orthorhombic AlB2N3 (Cmc2_1), under biaxial strain of -0.8% in the (010) plane by DFT-PBE (remark: doubtful) => harmonic average of the effective mass of holes over crystal directions 1.189 m0
trigonal CGe5Pb2Si4 (P3m1), external pressure of 4.5 GPa by rVV10 => DOS within ~0.4 eV of EF 0.375 states/eV per atom
trigonal K2PSbSn2 (P3m1) by DFT-PBE => bulk modulus B 24 GPa
trigonal zinc selenide (P3m1), same cell size and shape as ZnS by revPBE => calculated min. direct gap 2.076 eV [measured: unstrained ZnSe (F-43m): band gap = 2.7 eV (bulk)]